Simulation summary

We ran DFT-HSE06 on trigonal RbKCuF6 (No. 149) and found that its computed least direct gap is 2.06 eV. When monoclinic NaMoF6 (No. 12) is calculated with r²SCAN+U, the computed least direct gap is 1.70 eV. When triclinic Fe(C3H6O)2(SCN)2 (No. 2) is calculated with r²SCAN+rVV10, the computed least direct gap is 0.74 eV. When rhombohedral BTe (No. 166) is calculated with DFT-HSE06, the computed least direct gap is 3.29 eV, the computed band gap with spin-orbit coupling is 1.91 eV and the computed least direct gap with spin-orbit coupling is 3.11 eV. We ran DFT-HSE06 on orthorhombic Ca2ThH8 (No. 71) and found that its computed least direct gap is 3.30 eV, its computed band gap with spin-orbit coupling is 2.23 eV and its computed least direct gap with spin-orbit coupling is 3.28 eV. We ran DFT-HSE06 on Cs3Sm3PuS8 (R-3m) (remark: 4f levels left out) and found that its computed least direct gap is 2.09 eV. We ran DFT-HSE06 on C14H12N6O6Zn (P21/c) and found that its computed least direct gap is 3.25 eV and its computed band gap with spin-orbit coupling is 3.23 eV. When SbN2F5 (Immm) is calculated with DFT-HSE06, the computed least direct gap is 6.72 eV, the computed band gap with spin-orbit coupling is 6.51 eV and the computed least direct gap with spin-orbit coupling is 6.73 eV. We ran DFT-HSE06 on AgSbSe2 (C2/c) and found that its computed least direct gap is 0.51 eV, its computed band gap with spin-orbit coupling is 0.40 eV and its computed least direct gap with spin-orbit coupling is 0.50 eV. As measured, AgSbSe2 (Fm-3m) has a band gap of 0.58 eV (298 K). When rhombohedral Pb4FeSb3O13 (No. 160) is calculated with DFT-HSE06, the computed least direct gap is 2.33 eV and the computed band gap with spin-orbit coupling is 2.18 eV. We ran DFT-HSE06 on orthorhombic Rb2AgBr3Cl (No. 38) and found that its computed least direct gap is 1.38 eV. When monoclinic C6H14AgClN2O4 (No. 11) is calculated with DFT-HSE06, the computed least direct gap is 6.12 eV and the computed band gap with spin-orbit coupling is 6.00 eV. When trigonal AgNbF6 (No. 163) is calculated with DFT-HSE06, the computed least direct gap is 4.48 eV, the computed band gap with spin-orbit coupling is 4.37 eV and the computed least direct gap with spin-orbit coupling is 4.37 eV. We ran GW (G0W0@r²SCAN) on ZrSe3 (Cmcm) and found that its computed least direct gap is 1.52 eV, its quasiparticle weight at valence top is 0.76, its quasiparticle weight at conduction bottom is 0.77, its computed band gap with spin-orbit coupling is 1.18 eV and its computed least direct gap with spin-orbit coupling is 1.47 eV. Experimentally, ZrSe3 (ZrSe3 type, P21/m) has an optical gap of 1.25 eV. When monoclinic NaAgHg2Cl6 (No. 15) is calculated with r²SCAN+rVV10, the computed least direct gap is 1.76 eV and the computed band gap with spin-orbit coupling is 1.64 eV. We ran DFT-HSE06 on orthorhombic NiTeS (No. 31) and found that its computed least direct gap is 0.75 eV and its computed band gap with spin-orbit coupling is 0.72 eV.